DFT results

UGeTe (space group P2_1/m) / r²SCAN / magnetization M: 0.00 μB per atom
SnP2S6 (space group R3) / vdW-DF3-opt2 / magnetization M: 0.00 μB per atom
VNiB (space group Cmcm) / r²SCAN / magnetization M: 0.00 μB per atom
KSbO2 (space group C2/c) / r²SCAN / magnetization M: 0.00 μB per atom